Crystal; Space group; Method; Result
CrZn5; Cmmm; r2SCAN; "chromium 3d occupation number per atom 5.4; occupied Cr 3d band centre relative to EF -2.04 eV; zinc 3d occupation number per atom 10; occupied Zn 3d band centre relative to EF -7.81 eV"
Sr2Cu(SeO3)2Cl2; P2_1/c; r2SCAN; incompressibility 55 GPa
In4PbBi3; I4/mcm; r2SCAN+rVV10; "average Bader volume of In 26.4 Å3; average Bader volume of Pb 27.4 Å3; average Bader volume of Bi 33.2 Å3"
Sr8AuAs5; I-4; r2SCAN+SOC; "valence-band spin-splitting energy 60 meV; conduction-band spin splitting Δc 230 meV; k-linear conduction-band spin-splitting coefficient 0.93 eV Å"
RhPtCu6; P4/mmm; r2SCAN; "Re(ε) at 633 nm -10; imaginary part of the relative permittivity at 633 nm 19"
Na2SbO(OH)5; P-1; r2SCAN shifted to the HSE06 gap; "long-wavelength index of refraction 1.62; electronic dielectric constant 2.62; 589 nm refractive index 1.64; static electronic birefringence 0.034; birefringence at 589 nm 0.035; νd 54"
La4Cu3In; Pmm2; r2SCAN; "indium 5s occupation number per atom 1.2; occupied In 5s band centre relative to EF -5.67 eV; indium 5p occupation number per atom 2.3; occupied In 5p band centre relative to EF -1.62 eV"
α-Eu2Mo3O12; -; r2SCAN; "distance to the convex hull 0.0 meV atom⁻¹; cohesive energy 5.77 eV atom⁻¹; density 5.50 g/cm³"
NaLi2TlBr6; R3; r2SCAN+rVV10; VB1–VB2 splitting 0.00 eV
BiCrO4Cl; C2/m; r2SCAN; cell volume per atom 17.2 Å^3/atom
CsK2Mg3H9; R-3m; r2SCAN; "electric field gradient Vzz at Cs 0.79 ×10²¹ V/m²; asymmetry parameter of the electric field gradient at Cs 0.00; absolute value of eQV_zz/h at the cesium nucleus 0.065 MHz; highest Cs NQR frequency 0.014 MHz; electric field gradient Vzz at K 0.57 ×10²¹ V/m²; asymmetry parameter of the electric field gradient at K 0.00"
K3ReS4; Cmc2_1; r2SCAN+rVV10; CBM effective mass 1.80 m₀
Cs2La2PaS6; C2/m; r2SCAN+rVV10 shifted to the HSE06 gap; "long-wavelength index of refraction 2.07; electronic dielectric constant 4.30; 589 nm refractive index 2.42; static electronic birefringence 0.153; birefringence at 589 nm 0.554; direct absorption onset at α = 1 μm⁻¹ 2.05 eV"
Ag2Cr3TaS8; P1; r2SCAN; "effective electron mass in the b direction 1.6 m₀; electron effective mass me* at 2° from a 28 m₀"
Ba2Sn3Ge2; C2/m; r2SCAN; "average Bader volume of Ba 29.4 Å3; average Bader volume of Sn 35.3 Å3; average Bader volume of Ge 28.2 Å3"
MgTi2Ir2CuAl2; P-4m2; r2SCAN; "G 72.5 GPa; tensile modulus 191 GPa; Poisson ratio 0.32; density 8.92 g/cm³; bulk modulus (K) 175 GPa; universal anisotropy index A^U 1.9"
MnPaI6; C2/m; r2SCAN+U+rVV10; cell volume per atom 40.2 Å^3/atom
rock-salt MnTe; Fm-3m; r2SCAN+rVV10; "average Bader volume of Mn 13.8 Å3; average Bader volume of Te 34.8 Å3"
C16H20N10O4S2Zn; P-1; r2SCAN+rVV10 shifted to the HSE06 gap; "long-wavelength index of refraction 1.84; electronic dielectric constant 3.40; 589 nm refractive index 1.92; static electronic birefringence 0.590; birefringence at 589 nm 0.709; νd 14"
Cs2NaCaBr5; Cmc21; r2SCAN+rVV10; "cesium 5p occupation number per atom 6.0; occupied Cs 5p band centre relative to the VBM -6.37 eV; bromine 4p occupation number per atom 5.8; occupied Br 4p band centre relative to the VBM -0.96 eV"
Sr2GaGeP; P2_1/m; r2SCAN+rVV10; "electron effective mass for density of states calculations 1.6 m₀; effective density of states for electrons at T = 300 K 5.1e+19 cm⁻³; spacing of the two lowest CBs 0.00 eV; valence-band hole effective mass 0.21 m₀; mh* (DOS) 0.40 m₀; effective valence band density of states (300 K) 6.3e+18 cm⁻³"
C12H16ClN3O2S; P-1; r2SCAN+rVV10 shifted to the HSE06 gap; "long-wavelength index of refraction 1.79; electronic dielectric constant 3.21; 589 nm refractive index 1.85; static electronic birefringence 0.416; birefringence at 589 nm 0.490; νd 20"
Ca2Ir2GaAl; Ibam; r2SCAN; "average Ca Bader charge 1.36 e; average Ir Bader charge -2.55 e; average Ga Bader charge 0.45 e; average Al Bader charge 1.93 e"
ordered Sc3In1.5Ga0.5; P2_1/m; r2SCAN; enthalpy of formation -0.47 eV atom⁻¹